compound & symmetry & case & method & remark & surface energy [J m-2] \\
\hline
Cu6I5Br & P3m1 & (10-11) surface & r2SCAN+rVV10 & perhaps lowered by a distortion & 0.20 \\
CeHf$_{7}$O$_{16}$ (cerium hafnium oxide) & No. 1 & (011)-oriented surface & r2SCAN & - & 1.32 \\
Ti$_{2}$Si (titanium silicide) & No. 140 & (332)-oriented surface & r2SCAN & - & 2.40 \\
AlScCO & No. 166 & (01-15)-oriented surface & r2SCAN & - & 1.69 \\
Sr$_{3}$BO$_{3}$P & No. 194 & (10-12)-oriented surface & r2SCAN & - & 0.88 \\
Sn$_{4}$GeTe$_{4}$Se & No. 160 & (11-20)-oriented surface & r2SCAN+rVV10 & - & 0.41 \\
Bi$_{2}$LaO$_{4}$Br & No. 123 & (001)-oriented surface & r2SCAN & - & 0.35 \\
intermetallic TaRu$_{3}$ & No. 187 & (10-10)-oriented surface & r2SCAN & - & 2.54 \\
Hf$_{5}$Si$_{3}$ (hafnium silicide) & No. 193 & (11-22)-oriented surface & r2SCAN & - & 2.03 \\
Fe$_{2}$NiB (iron nickel boride) & No. 62 & (021)-oriented surface & r2SCAN & - & 2.55 \\
Ti$_{5}$Si$_{2}$C$_{3}$ MAX phase & - & (01-18)-oriented surface & r2SCAN & - & 2.34 \\
CuAsS & Pbcn & (100) surface & r2SCAN & - & 0.42 \\
FeCoSi & Pnma & (001) surface & r2SCAN & - & 1.89 \\
intermetallic Y$_{3}$Au$_{4}$Zn$_{2}$ & No. 38 & (131)-oriented surface & r2SCAN & - & 1.11 \\
intermetallic MnFe$_{4}$Ga & No. 2 & (001)-oriented surface & r2SCAN & - & 1.97 \\
pyrite-type SiN$_{2}$ & - & (100)-oriented surface & r2SCAN+rVV10 & - & 2.83 \\
Ru$_{3}$Si (ruthenium silicide) & No. 123 & (001)-oriented surface & r2SCAN & - & 2.52 \\
Hf3Mn2Ga6 & Pmmn & (001) surface & r2SCAN & - & 1.63 \\
AuInI$_{4}$ (gold indium iodide) & No. 82 & (112)-oriented surface & r2SCAN+rVV10 & - & 0.15 \\
NbTaMgBa$_{3}$O$_{9}$ & No. 156 & (11-21)-oriented surface & r2SCAN & - & 1.19 \\
Ti$_{2}$ZnN (titanium zinc nitride) & No. 63 & (130)-oriented surface & r2SCAN & - & 2.04 \\
Sc$_{2}$TeSe$_{2}$ & No. 12 & (10-1)-oriented surface & r2SCAN & - & 0.43 \\
Nb$_{3}$Zn$_{3}$N (niobium zinc nitride) & No. 227 & (211)-oriented surface & r2SCAN & - & 2.18 \\
intermetallic TaVNi & No. 38 & (010)-oriented surface, spin-restricted & r2SCAN & - & 2.92 \\